Simulation summary

r2SCAN+rVV10 run on Mo2Te3Se [P63/mmc] finished: shear modulus = 29 GPa, Young's modulus (Y) = 71 GPa
DFT-r2SCAN run on Mn4Co3 [R-3], (11-20) surface (remark: on (11−20), O next to Mn, H to Co and Mn) finished: activation barrier E_a for H₂O(ads) dissociation calculated with the r2SCAN functional = 0.48 eV, TS energy for H₂O bond scission calculated with the r2SCAN meta-GGA = -0.357 eV
DFT-HSE06 run on Ba₄Zr₃TiO₁₂ [P4/mmm, No. 123] finished: computed energy gap = 3.37 eV
r2SCAN+rVV10 run on HfNbB₂ [Amm2, No. 38] finished: particle elongation (Gibbs–Wulff construction) = 1.05, Wulff shape flatness = 1.08, percentage area of the main crystallographic form in the equilibrium habit = 34 %, area-weighted mean surface energy from the Wulff construction = 3.279 J/m², E_f of a 5 nm nanoparticle = -0.533 eV per atom, degree of sphericity of the equilibrium crystal habit = 0.96
r2SCAN+U run on Li2CuW2O8 [P-1] finished: B_0 = 93 GPa
r2SCAN, against HSE06's band edges run on SiO₂ [Pm3̄m, No. 221], N replacing O finished: donor transition level below the conduction band minimum = 6.40 eV, ionisation energy of the defect's deepest level with respect to the closer band edge = 3.47 eV, acceptor level position above E_v = 3.90 eV, classical carrier capture barrier ΔE_b = 1.47 eV, E_peak of the acceptor emission = 2.68 eV
DFT-PBEsol run on LaScSb [I4/mmm, No. 139] (remark: the magnetic order is undecided) finished: net magnetization = 0.14 μB/atom
DFT-r2SCAN run on Co₂Ta₉S₆ [P6̄2m, No. 189] finished: ΔE_f = -0.83 eV per atom